Simulation summary

Within r2SCAN on HSE06 geometries, a defect pair of Al substituting for Si and Mg substituting for Si in 4H-SiC (P6₃mc) (4H polytype, charge -1, spin 1, on the hexagonal site of Si and the quasi-cubic site of Si, about Cs symmetry, nucleus: Si with 4 C at 1.85 to 1.89 Å, 3.84 Å from the atom with the most spin, mean of 2 alike) is found to have a ∫(ρ↑ − ρ↓) dV over the atom's Voronoi cell of 0.002 electrons.

Vanadium substituting for Al in luzonite Ga₃AlAs₄ (P4̄3m) (alloy with ordered site occupancies) was studied in HSE06, where its nearest-neighbor V-As distance (charge state -1) equals 2.49 Å and its displacement of V from the lattice site in charge state -1 equals 0.15 Å.

Within r2SCAN+rVV10//rev-vdW-DF2, the reaction OH* → H* + O* on Si/Ti-terminated C54-TiSi2(131) (axes a < b < c) (remark: the same calculation in rev-vdW-DF2 missed its lab check; the surface itself rearranges) is found to have a barrier height from the adsorbed reactant to the transition state of 0.90 eV.

Within PBE0-D3(BJ) on r2SCAN+rVV10 geometries, the reaction Na-O + NH3 → Na-NH2 + H-O of one molecule with one Na-O bond in Na₂Si₂O₅ in non-crystalline form (lowest located in a site search for this bond type) (remark: barely checked against measurements; a learned potential made the glass; probably about 0.2 eV too low, to judge by coupled cluster on molecules; the search is unsure in glasses with a metal; includes a lasting rearrangement of the glass) is found to have a transition state energy ETS (referenced to the free gas and pristine glass) of 0.39 eV.

wurtzite AlN alloyed with Y at 33.3% of the cation sites ((0001) thin film, +3% epitaxial strain, one Al₃₂Y₁₆N₄₈ SQS supercell, lowest unconstrained path found for ferroelectric switching of 48 f.u.) was studied in HSE06 on r2SCAN+rVV10 geometries, where its calculated VBM–CBM gap (at the transition state) equals 3.45 eV.

Within rev-vdW-DF2, SiH3 adsorbed on Si-terminated Mo3Si(110) precovered with 8.9 Cl per nm² (1.35 nm² cell) (remark: this method missed its lab check on clean surfaces; the layer rearranges into a higher form than its reference, and a lower one may exist) is found to have a formation energy ΔEf with respect to gaseous SiH₄ and H₂ of 0.61 eV and a ΔE_ads relative to the clean surface (positive = weaker adsorption) of 1.79 eV.

Within LAK on r2SCAN geometries, an In atom (bonded to 5 O; 2.83 Å from the defect) at interstitial H (charge +1; as a hydroxyl; nearest metals Zn at 2.5 Å, Zn at 2.6 Å, Zn at 2.6 Å, In at 2.6 Å and In at 2.8 Å) in amorphous indium zinc oxide with an atomic In:Zn ratio of 1:1 (remark: such values missed their lab check, which had only other elements; a learned potential made the glass; the sign means little, as η is near 1) is found to have a quadrupole coupling constant C_Q of ¹¹⁵In of -250 MHz.

Within HSE06, C_i near the a-Al₂O₃/a-InGaZn₄O₇ interface (defect bonded to 1 Al and 2 O at q = +2 and to 2 Al and 1 O at q = 0, located in amorphous Al₂O₃ 2.0 Å from interface 2) (remark: one site in one model; shallow levels aren't counted; includes a wider rearrangement of the stack) is found to have an only stable charge state within the gap of amorphous InGaZn₄O₇ of 2 e.